DFT results

| compound | symmetry | system | measured | method | remark | surface energy [J m⁻²] |
|---|---|---|---|---|---|---|
| Ca3AlO | Pm-3m | (210) surface | - | r2SCAN meta-GGA | - | 0.93 |
| CaAs | P-62m | (11-22) surface | - | r2SCAN meta-GGA | - | 0.82 |
| (100) monoclinic NaMo2O5 surface | C2/m | - | - | r2SCAN meta-GGA | - | 0.39 |
| (11-22) hexagonal ZrGa2 surface | P6_3/mmc | - | - | r2SCAN meta-GGA | - | 1.42 |
| (111) orthorhombic Ti4Ru3Pt surface | Pmmm | - | - | r2SCAN meta-GGA | - | 2.28 |
| (02-21) rhombohedral LaLu(CN2)3 surface | R3c | - | - | r2SCAN meta-GGA | - | 0.71 |
| (11-22) hexagonal Li2PtSi3 surface | P6_3/mmc | - | - | r2SCAN meta-GGA | - | 1.12 |
| tetragonal germanium (Ge) | P4_32_12 | (203) surface | Ge (Fd-3m): surface energy 1.06 J/m² ({111} implied) | r2SCAN meta-GGA | - | 0.85 |
| (110) tetragonal ordered GeTe0.4S1.6 surface | I-4 | - | - | r2SCAN meta-GGA | - | 0.35 |
| MgBeSi2N4 | I-4 | (110) surface | - | r2SCAN meta-GGA | - | 2.33 |
| (11-22) trigonal Ac2Ti3O9 surface | P-3m1 | - | - | r2SCAN meta-GGA | - | 1.04 |
| Nb3GaSi5 | P3121 | (10-11) surface | - | r2SCAN meta-GGA | - | 2.22 |
| (11-1) monoclinic CeMgZr3N6 surface | P2_1/m | - | - | r2SCAN meta-GGA | - | 1.41 |
| (001) tetragonal Ta5W2C5 surface | I4/mmm | - | - | r2SCAN meta-GGA | - | 1.76 |
| monoclinic dicalcium diarsenate (Ca2As2O7) | C2/c | (011) surface | - | r2SCAN meta-GGA | - | 0.76 |
| Cu2SiSe3 | P1 | (101) surface | - | r2SCAN meta-GGA | - | 0.35 |
| (112) tetragonal Mg2CuIn8 surface | P4/mmm | - | - | r2SCAN meta-GGA | - | 0.46 |
| RhCuAl2 | Fm-3m | (110) surface | - | r2SCAN meta-GGA | - | 1.48 |
| (21-3) monoclinic Ti5Ga2 surface | P2_1/m | - | - | DFT (PBEsol) | - | 2.00 |
| (10-10) hexagonal YAl4N5 surface | P6_3mc | - | - | r2SCAN meta-GGA | - | 1.87 |
| (010) monoclinic NaTi2Nb2N5 surface | C2/m | - | - | r2SCAN meta-GGA | - | 0.99 |
| (211) Heusler ScPt2Al surface | - | - | - | r2SCAN meta-GGA | - | 1.47 |
| LiBeGaAs2 | P-4m2 | (201) surface | - | r2SCAN meta-GGA | may be polar | 0.81 |
| (11-21) hexagonal MgPt2Si surface | P6_3/mmc | - | - | r2SCAN meta-GGA | - | 1.46 |